Simulation summary

1. second transition state in the aqueous cleavage of the Si-Cl bond of Si(SiH3)3-Cl (a cluster model of silicon after a halogen's etch) by water, 3 further explicit waters, in pure water, associative path; at this point: Si-Cl breaks and H transfer: B3LYP-D4/C-PCM Si–Cl distance to the leaving group 2.640 Å, imaginary frequency (absolute value) 234 cm⁻¹
2. gas-phase silylation SiH2Cl2 + SiH2Cl2 → SiH2ClSiHCl2 + HCl: ωB97X-D3(BJ) Si-Cl distance (reacting bond in the reactant) 2.04 Å, Si-Cl Mayer bond order (reacting bond in the reactant) 1.18, H-Si distance (reacting bond in the reactant) 1.47 Å, H-Si Mayer bond order (reacting bond in the reactant) 0.94, Hirshfeld charge on the Si in the reactant 0.35 e
3. the transition state of the gas-phase reaction SiCl3(CH2CH2CH3) + cyclo[OSiH2OSiH2OSiH2] → SiCl2(CH2CH2CH3)(OSiH2OSiH2OSiH2Cl), singlet path; second reactant: a molecular model of a siloxane ring of three Si; surface modeled: silica: ωB97X-D3(BJ) forming Si–Cl bond length 2.21 Å, Si–Cl Mayer bond order (forming bond) 0.90
4. gaseous SiCl(SH)⁻, doublet, anion of: chloro(sulfanyl)silicon: ωB97X-D3(BJ) internuclear separation R(Si–Cl) 2.229 Å, internuclear separation R(Si–S) 2.239 Å, Cl-Si-S bond angle 99 °